Crystal  System  Method  Remark  Result
α-cristobalite SiO2(101) with 4.9 single silanols per nm²  etch step (*O)2Si(OH)2 + H2O(g) → (*O)Si(OH)3 + *OH (H2O breaking the Si-O back bond; once the site has reacted with 1 H2O), 1.63 nm² cell  RPBE//r2SCAN+rVV10  r2SCAN+rVV10 missed its lab check on barriers; a higher saddle may lie on the way  energy barrier from the adsorbed reactants to the transition state 1.55 eV; relative TS energy (separated reactants = 0) 1.14 eV; Ea,rev 0.89 eV
stepped silicon (001)-(2×1) surface, rebonded SB edge structure, all other surface sites capped by H  reaction Si2H6(g) → SiH3* + SiH3* (dissociative adsorption) at the two atoms of the upper terrace's last dimer (bare Si and bare Si), 4.73 nm² cell  HSE06-D3(BJ)//r2SCAN+rVV10 with a ωB97M-V cluster correction  r2SCAN+rVV10 missed its lab check on barriers  activation barrier from the adsorbed state 0.68 eV; saddle-point energy relative to the separated reactants 0.22 eV; Ea,rev 2.90 eV; effective energy barrier (largest climb from any state to any later state on the path) 0.68 eV